DFT results

compound & system & functional & remark & result \\
\hline
O dangling bond attached through one Ge back-bond near the GeO2/Ge(111) interface & 5.3 Å deep in a-GeO2, measured from interface 2 & HSE06 & one site in one model; one charge is only metastable; this method missed its lab check & (0/-1) charge transition level above the Ge VBM -0.60 eV; EC − Et (0/-1, Ge) 1.27 eV; defect level (0/-1) above EV of a-GeO2 2.77 eV; trap depth below the conduction band of amorphous GeO2, 0/-1 transition 2.42 eV \\
interstitial H atom near the interface of an Al2O3 layer on Ge(001) & upper (001) Ge/Al2O3 face, interface 1, 3.9 Å into Ge, bonded to 2 Ge (charge +1) or 1 Ge (charge -1) & HSE06 & one site in one model; a metastable level; this method missed its lab check & (+1/0) charge transition level above the Ge VBM 0.41 eV; EC − Et (+1/0, Ge) 0.26 eV; defect level (+1/0) above EV of a-Al2O3 2.69 eV; trap depth below the conduction band of amorphous Al2O3, +1/0 transition 2.75 eV; (0/-1) charge transition level above the Ge VBM 0.29 eV; EC − Et (0/-1, Ge) 0.38 eV \\
interstitial O atom near the interface of a HfO2 layer on Ge(001) & 1.1 Å into the Ge from interface 1, the upper (001) face of Ge against HfO2, bonded to 2 Ge at charge +2, bonded to 1 Ge + 1 Hf at charge -2 & TASK & one site in one model; includes a wider rearrangement of the stack; not converged with the cell's size; the same calculation in HSE06 missed its lab check & (+2/0) charge transition level above the Ge VBM 0.20 eV \\
interstitial H near the interface of pseudomorphic Ge on Si(001) & 4.1 Å into the Si from interface 1, bonded to 2 Si at charge +1, bonded to 1 Si at charge -1 & TASK & one site in one model; one charge is only metastable; the same calculation in HSE06 missed its lab check & (0/-1) charge transition level above the Ge VBM -0.33 eV \\